## cassiterite (SnO2), Co at an interstitial site
HSE results
remark: this charge state isn't settled
nearest-neighbour distance dNN of Co (neighbour: O), charge +3: 1.84 Å
nearest-neighbour distance dNN of Co (neighbour: O), charge +2: 1.91 Å